r2SCAN+rVV10//rev-vdW-DF2 run on the reaction ZrCpCl3* + SiI3* → ZrCpCl2* + SiClI3* on Si-terminated ZrSi2(021) (axes c < a < b) (remark: this method puts whole depositions too far uphill) finished: ΔE_rxn (species adsorbed separately) = 0.74 eV
r²SCAN run on cubic InP (space group F-43m), substitutional O on the P site at the In-core undissociated 60° dislocation, Burgers vector 1/2⟨110⟩, line along ⟨110⟩, glide plane (111), core structure: glide set, with a 5/7 ring and a single period, one defect per 16.7 Å of line (remark: this method missed its lab check in Si; includes the potential of a charged line, which depends on the cell) finished: defect–dislocation interaction energy at defect charge q = +1, with attraction counted as positive = 0.75 eV